MACE-MPA-0 (machine-learned potential) run on Fe2AsI [P-6m2, No. 187] finished: formation energy from the elements = 0.15 eV per atom
DFT-PBEsol run on GaAl4N5 [Imm2] finished: formation energy from the elements = -1.32 eV per atom
DFT (LDA) run on Nb4AsP3 [C2, No. 5] (remark: doubtful: it includes the strain energy of another functional's geometry) finished: formation energy from the elements = -1.02 eV per atom
PET-OMAD-S (machine-learned potential) run on Ta3W2VC6 [P-6, No. 174] finished: formation energy from the elements = -0.04 eV per atom
DFT-PBE run on Al6P3SbAs2 [Pm, No. 6] finished: formation energy from the elements = -0.47 eV per atom
MACE-MPA-0 (machine-learned potential) run on Ti3Zn2O8 [R-3m, No. 166] finished: formation energy from the elements = -2.63 eV per atom
DFT-PBEsol run on Al8C4SO3 [R3m, No. 160] finished: formation energy from the elements = -0.89 eV per atom
MACE-MPA-0 (machine-learned potential) run on SnGeSb2TeSe4 [Cm, No. 8] finished: formation energy from the elements = -0.22 eV per atom
DFT (LDA) run on Zn2NCl [R3m, No. 160] (remark: doubtful: it includes the strain energy of another functional's geometry) finished: formation energy from the elements = -0.46 eV per atom
DFT-r2SCAN run on Cd3MgO4 [Pm, No. 6] finished: formation energy from the elements = -1.60 eV per atom
DFT-PBEsol run on Ag2AlInO4 [P-31m] finished: formation energy from the elements = -1.55 eV per atom
PET-MAD-S 1.6 (machine-learned potential) run on SnPb4SeTe2S2 [Imm2, No. 44] finished: formation energy from the elements = -0.53 eV per atom
SevenNet-l3i5+D3(BJ) (machine-learned potential) run on MoWS2Se2 [Pm, No. 6], two-dimensional crystal, number of layers: 1 finished: formation energy from the elements = -0.70 eV per atom
PBE+D3(BJ) run on Sn3MgO4 [I4mm, No. 107] finished: formation energy from the elements = -1.57 eV per atom
DFT-PBEsol run on Al2GaIn2As5 [Cm, No. 8] finished: formation energy from the elements = -0.31 eV per atom
r2SCAN+D3(BJ) run on Ca2CuO2Br2 [I4/mmm] finished: formation energy from the elements = -2.26 eV per atom
DFT-r2SCAN run on ZnMgHgCdSe4 [Aem2, No. 39] (remark: doubtful: it includes the strain energy of another functional's geometry) finished: formation energy from the elements = -0.82 eV per atom
DFT-PBEsol run on palladium monosilicide [P4/nmm, No. 129] (remark: doubtful: it includes the strain energy of another functional's geometry) finished: formation energy from the elements = -0.57 eV per atom [expt.: PdSi (Pnma): formation enthalpy = -57.7 kJ/mol (298 K)]
DFT-PBE run on Cr2W2P3N [P3m1, No. 156] finished: formation energy from the elements = -0.27 eV per atom
MACE-MPA-0 (machine-learned potential) run on Ti3TaO8 [Pmmm, No. 47] finished: formation energy from the elements = -3.11 eV per atom
WC run on SnHf3S6Se2, two-dimensional crystal (remark: doubtful: it includes the strain energy of another functional's geometry) finished: formation energy from the elements = -1.21 eV per atom
SevenNet-l3i5+D3(BJ) (machine-learned potential) run on polar orthorhombic zirconium(IV) oxide finished: formation energy from the elements = -3.39 eV per atom [expt.: ZrO2 (phase not stated): formation enthalpy = -1097.5 kJ/mol, or -3.7916 eV/atom (298 K)]
MACE-MPA-0 (machine-learned potential) run on Pd2Ni3Co2Fe [Pm, No. 6] finished: formation energy from the elements = 0.04 eV per atom
PET-OMAD-S (machine-learned potential) run on GePbSi2C3Sn [Cm, No. 8] finished: formation energy from the elements = 0.62 eV per atom
DFT-r2SCAN run on Sn8CuAu [C222, No. 21] (remark: doubtful: it includes the strain energy of another functional's geometry) finished: formation energy from the elements = 0.08 eV per atom
vdW-DF-cx run on CuCo4IrMoW [Pm, No. 6] (remark: doubtful: it includes the strain energy of another functional's geometry) finished: formation energy from the elements = -0.06 eV per atom
PET-OMat-S (machine-learned potential) run on SnHfSe2Te2 [Pm, No. 6] (remark: doubtful: it includes the strain energy of another functional's geometry) finished: formation energy from the elements = -0.61 eV per atom
MACE-MPA-0 (machine-learned potential) run on delta-tungsten mononitride finished: formation energy from the elements = -0.26 eV per atom [expt.: formation enthalpy = -24.5 kJ/mol (δ, WC-type, 298 K)]
DFT-PBEsol run on Al2GaP2As [Cm, No. 8] finished: formation energy from the elements = -0.47 eV per atom
DFT (LDA) run on ilmenite-type magnesium metastannate [R-3, No. 148] (remark: doubtful: it includes the strain energy of another functional's geometry) finished: formation energy from the elements = -2.42 eV per atom
DFT-PBEsol run on WNbTe3S, two-dimensional crystal finished: formation energy from the elements = -0.42 eV per atom
DFT-PBE run on Ga3Te4 [Fd-3m] finished: formation energy from the elements = -0.19 eV per atom